{"formula": "Cu₄PtO₅", "sg": "P2/m, No. 10", "xc": "r2SCAN+U", "formation energy per atom [eV/atom]": -0.76}
{"formula": "Pd2VTe4", "sg": "C2/m", "xc": "DFT (r2SCAN)", "formation energy per atom [eV/atom]": -0.39}
{"formula": "BaInSb", "sg": "P3m1, No. 156", "xc": "r2SCAN+rVV10", "formation energy per atom [eV/atom]": -0.85}
{"formula": "Be₂As₂O₇", "sg": "C2/c, No. 15", "xc": "DFT (r2SCAN)", "formation energy per atom [eV/atom]": -1.86}
{"formula": "La₅RhS₄", "sg": "I4/mmm, No. 139", "xc": "r2SCAN+rVV10", "formation energy per atom [eV/atom]": -2.09}
{"formula": "LaYGa₆", "sg": "P4/mmm, No. 123", "xc": "DFT (r2SCAN)", "formation energy per atom [eV/atom]": -0.50}
{"formula": "alpha-zirconium monosilicide", "sg": "Pnma, No. 62", "xc": "DFT (r2SCAN)", "formation energy per atom [eV/atom]": -0.98, "observed": "formation enthalpy -37 kcal/mol, or -0.802 eV/atom (FeB type, 298 K)"}
{"formula": "SrSnSe3", "sg": "P21/c", "xc": "r2SCAN+rVV10", "formation energy per atom [eV/atom]": -1.14}
{"formula": "BaSr₂Y₂Cu₂PtO₁₀", "sg": "Cm, No. 8", "xc": "DFT (r2SCAN)", "formation energy per atom [eV/atom]": -2.42}
{"formula": "AuZn2", "sg": "Cmcm", "xc": "DFT (r2SCAN)", "formation energy per atom [eV/atom]": -0.19}
{"formula": "CsCuPS₃", "sg": "P2₁/c, No. 14", "xc": "r2SCAN+rVV10", "formation energy per atom [eV/atom]": -0.79}
{"formula": "KNaPt(CN)₄·3H₂O", "sg": "Cc, No. 9", "xc": "r2SCAN+rVV10", "formation energy per atom [eV/atom]": -0.61}